DFT results

ordered Ge0.5Si0.5SSe [C2] (-0.5% uniaxial strain along [001]) was studied in GW (G0W0@PBEsol), where its calculated band gap equals 2.71 eV.